{"compound": "TiN(111) bearing a full monolayer of O on the next N sites, one third of them capped with H, vs. amorphous SiO2 at 4.1 OH/nm²", "system": "initial uptake of Hf(NO3)4 with no inhibitor, precursor supplied at 10 Pa", "method": "transition-state theory on rev-vdW-DF2//r2SCAN+rVV10 (no better than guessing on published processes)", "remark": "this method missed its lab check on sticking probabilities; first steps on ideal surfaces, not a film's selectivity; one patch of a glass that a learned potential made; the limits are for a further step that takes 1 s or no time; the slab has a lower form; this approach missed its lab check on selectivity; uptake on oxidised TiN is rough", "lower limit of log10 of the uptake rate on oxidised TiN over that on SiO2 (150 °C)": 0.8, "upper limit of log10 of the uptake rate on oxidised TiN over that on SiO2 (150 °C)": 4.7}